DFT results

Q: What does transition-state theory on r²SCAN+rVV10 give for the reaction C4H12NOSi* + H* → C4H13NOSi at a full inhibitor layer of bis(dimethylamino)dimethylsilane (bound by SiMe2(NMe2)2 + H* → SiC4H12N* + C2H7N; 1.9 per nm²) on disordered RuO<sub>2</sub> adlayer on Ru(0001) with surface OH coverage of 3.8 per nm² (model of native RuOx on Ru) (1.57 nm² cell) (remark: this method missed its lab check on layers' densities and losses; one patch of a glass that a learned potential made)?
A: The lg(k<sub>des</sub>/s⁻¹) for gaseous product desorption, T = 250 °C is 3.0.

Q: What does transition-state theory on ωB97M-V//r²SCAN+rVV10 give for the reaction O-H* + Zr(NMe2)4 → O-Zr(NMe2)3* + HNMe2 (Zr(NMe2)4 = tetrakis(dimethylamido)zirconium) at a full inhibitor layer of butanethiol (bound by BuSH + OH* → C4H9S* + H2O; 3.0 per nm²), less one molecule per cell, on hydroxylated monoclinic ZrO2(-111), with 4.5 bridging OH per nm² (1.33 nm² cell, gas at 10 Pa) (remark: not checked against measurements; other bonds change too; with estimated vibrations)?
A: The lg(k<sub>des</sub>/s⁻¹) for gaseous product desorption, T = 250 °C is 11.8.

Q: What does transition-state theory on r²SCAN+rVV10 give for the reaction C4H11O3Si* + H2 → Si(nBu)(OH)3 + H* at a full inhibitor layer of butyltrihydroxysilane (bound by Si(nBu)(OH)3 + NH2* → SiC4H11O3* + NH3; 3.4 per nm²) on amorphous Si3N4 with 4.3 NH2 and 4.3 NH per nm² (1.16 nm² cell, gas at 10 Pa) (remark: this method missed its lab check on layers' densities and losses; its edge-sharing tetrahedra may be unusually reactive; one patch of a glass that a learned potential made; the slab has a lower form)?
A: The lg(k<sub>des</sub>/s⁻¹) for gaseous product desorption, T = 250 °C is 9.5 and the decadic logarithm of the reaction probability per incident molecule at 250 °C is -30.4.

Task: estimate the transition-state theory on HSE06-D3(BJ)//r²SCAN+rVV10 result for the reaction O-H* + Ru(EtCp)2 → O-Ru(EtCp)* + EtCpH (Ru(EtCp)2 = bis(ethylcyclopentadienyl)ruthenium) at a full inhibitor layer of benzotriazole (bound by benzotriazole + OH* → C6H4N3* + H2O; 2.1 per nm²), less one molecule per cell, on amorphous SiO<sub>2</sub> film surface with an areal OH density of 4.1/nm² (1.45 nm² cell, gas at 10 Pa) (remark: not checked against measurements; one patch of a glass that a learned potential made; the reference layer relaxed to a lower form; the slab has a lower form; with estimated vibrations).
Answer: lg(k<sub>des</sub>/s⁻¹) for gaseous product desorption, T = 250 °C 6.3 and decadic logarithm of the reaction probability per incident molecule at 250 °C -15.3

Q: What does transition-state theory on r²SCAN+rVV10 give for the reaction C6H15O3Si* + H2O → Si(nPr)(OMe)3 + OH* at a full inhibitor layer of trimethoxy(propyl)silane (bound by Si(nPr)(OMe)3 → SiC6H15O3* + ½ H2; 1.8 per nm²) on bare Pt(111) (1.67 nm² cell, gas at 10 Pa) (remark: this method missed its lab check on layers' densities and losses)?
A: The lg(k<sub>des</sub>/s⁻¹) for gaseous product desorption, T = 250 °C is 6.4 and the decadic logarithm of the reaction probability per incident molecule at 250 °C is -12.9.

Q: What does transition-state theory on r²SCAN+rVV10 give for the reaction Ru(chd)(CO)2* + H2 → Ru(chd)(CO)2(H2) (which leaves the surface) on TiN(111), with a full layer of O in the places of the next N, and H on one O in three, carrying the product of Ru(chd)(CO)3 → Ru(chd)(CO)2* + CO (0.93 nm² cell, gas at 10 Pa) (remark: not checked against measurements)?
A: The lg(k<sub>des</sub>/s⁻¹) for gaseous product desorption, T = 250 °C is 11.0 and the decadic logarithm of the reaction probability per incident molecule at 250 °C is -6.4.

Q: What does transition-state theory on r²SCAN+rVV10 give for the reaction [CHO2]* + Mo(CO)6 → [CHO2]Mo(CO)5* + CO at a full inhibitor layer of HCOOH (bound by HCOOH → CHO2* + ½ H2; 7.2 per nm²), less one molecule per cell, on clean Mo(110) surface (1.54 nm² cell, gas at 10 Pa) (remark: not checked against measurements; with estimated vibrations)?
A: The lg(k<sub>des</sub>/s⁻¹) for gaseous product desorption, T = 250 °C is 2.4 and the decadic logarithm of the reaction probability per incident molecule at 250 °C is -13.6.

Task: estimate the transition-state theory on r²SCAN+rVV10 result for the reaction O-H* + InMe3 → O-InMe2* + CH4 (InMe3 = trimethylindium) at a full inhibitor layer of (dimethylamino)trimethylsilane (bound by SiMe3(NMe2) + H* → SiC3H9* + C2H7N; 2.7 per nm²), less one molecule per cell, on amorphous Al<sub>2</sub>O<sub>3</sub> film surface with an areal OH density of 7.2/nm² (1.11 nm² cell, gas at 10 Pa) (remark: not checked against measurements; one patch of a glass that a learned potential made; the slab has a lower form; with estimated vibrations).
Answer: lg(k<sub>des</sub>/s⁻¹) for gaseous product desorption, T = 250 °C 12.1 and decadic logarithm of the reaction probability per incident molecule at 250 °C -2.0

Task: estimate the transition-state theory on optB88-vdW//r²SCAN+rVV10 result for the reaction [C6H6N]* + HfCl4 → Cl* + [C6H6N]HfCl3 at a full inhibitor layer of aniline (bound by aniline → C6H6N* + ½ H2; 4.3 per nm²), less one molecule per cell, on clean NiAl(110) (0.92 nm² cell, gas at 10 Pa) (remark: not checked against measurements; with estimated vibrations).
Answer: lg(k<sub>des</sub>/s⁻¹) for gaseous product desorption, T = 250 °C 6.4

Q: What does transition-state theory on r²SCAN+rVV10 give for the reaction Mo(NMe2)2(NMe2·H)* + H2 → MoH(NMe2)(NMe2·H)* + HNMe2 on amorphous Ta2O5 with 4.7 OH per nm², carrying the product of O-H* + Mo(NMe2)4 → O-Mo(NMe2)3* + HNMe2 (with further changes of bonds) (1.27 nm² cell, gas at 10 Pa) (remark: not checked against measurements; one patch of a glass that a learned potential made; the precursor's own reaction is doubtful; the slab has a lower form)?
A: The lg(k<sub>des</sub>/s⁻¹) for gaseous product desorption, T = 250 °C is 11.1 and the decadic logarithm of the reaction probability per incident molecule at 250 °C is -11.2.

Task: estimate the transition-state theory on r²SCAN+rVV10 result for the reaction [C6H5N]H* + Hf(OtBu)4 → [C6H5N]Hf(OtBu)3* + tBuOH (Hf(OtBu)4 = tetrakis(tert-butoxo)hafnium) at a full inhibitor layer of aniline (bound by aniline → C6H6N* + ½ H2; 1.9 per nm²) on clean Ru(0001) surface (1.57 nm² cell, gas at 10 Pa) (remark: not checked against measurements; with estimated vibrations).
Answer: lg(k<sub>des</sub>/s⁻¹) for gaseous product desorption, T = 250 °C 9.4 and decadic logarithm of the reaction probability per incident molecule at 250 °C -2.1

Task: estimate the transition-state theory on rev-vdW-DF2//r²SCAN+rVV10 result for the reaction [C4H10O3P]H* + HfI4 → [C4H10O3P]HfI3* + HI at a full inhibitor layer of butylphosphonic acid (bound by BuPO3H2 + OH* → PC4H10O3* + H2O; 3.3 per nm²) on amorphous HfO2 with 6.7 OH per nm² (1.19 nm² cell, gas at 10 Pa) (remark: not checked against measurements; one patch of a glass that a learned potential made; with estimated vibrations).
Answer: lg(k<sub>des</sub>/s⁻¹) for gaseous product desorption, T = 250 °C 10.7